crystal  symmetry  theory  result
Ag6Al  I4/mmm  DFT-r2SCAN  optical dielectric constant (real part, 633 nm) -11; ε_2 at 633 nm 7.3
Li2VO(P2O7)  P21/c, monoclinic  DFT-HSE06  calculated bandgap energy 4.2 eV
BaAgScSe3  Pnma, orthorhombic  r2SCAN+rVV10  4d-projected electron count per Ag site in the occupied bands 9.8; occupied Ag 4d band center relative to the valence band maximum -4.18 eV; 5p-projected electron count per Ba site in the occupied bands 6.0; occupied Ba 5p band center relative to the valence band maximum -13.07 eV; 3d-projected electron count per Sc site in the occupied bands 1.6; 4p-projected electron count per Se site in the occupied bands 5.0
C12H16CoN2O6  C2/c  r2SCAN+rVV10 shifted to the HSE06 gap  refractive index in the long-wavelength limit 1.65; high-frequency dielectric constant 2.71; index of refraction at 589 nm 1.67; Δn (long-wavelength limit) 0.186; double refraction for 589 nm light 0.203; Abbe no. 41
Sr2Ir3Al9  C2/c, monoclinic  DFT-r2SCAN  average volume per atom 18 Å³ per atom
Os2MnAl  Fm-3m, cubic  DFT-r2SCAN  spectral reflectance R(λ) at 450 nm 57 %; spectral reflectance R(λ) at 550 nm 58 %; spectral reflectance R(λ) at 633 nm 56 %; spectral reflectance R(λ) at 650 nm 56 %
SrFeN2  P-1, triclinic  DFT-r2SCAN  net spin moment 0.0 μB/atom
Pd3ZnB  Cmmm, orthorhombic  DFT-r2SCAN  4d-projected electron count per Pd site in the occupied bands 9.3; centroid of the occupied Pd 4d PDOS (E_F = 0) -3.56 eV; 3d-projected electron count per Zn site in the occupied bands 10; centroid of the occupied Zn 3d PDOS (E_F = 0) -7.35 eV; 2p-projected electron count per B site in the occupied bands 2.4; centroid of the occupied B 2p PDOS (E_F = 0) -4.96 eV